DFT results

crystal; symmetry; functional; remark; highest phonon wavenumber at q = 0 (without LO–TO splitting) [cm⁻¹]
orthorhombic ordered Ba₀.₅Sr₀.₅ZrO₃; Pmm2; rigid-ion Morse (force field); "doubtful; without LO-TO splitting"; 871
trigonal MgGeN₂; P3m1; DFT-PBEsol; without LO-TO splitting; 817